Within GFN1-xTB (tight binding), trigonal Al3Ga2InAs6 in P3m1 is found to have a volume of 23 Å³/atom.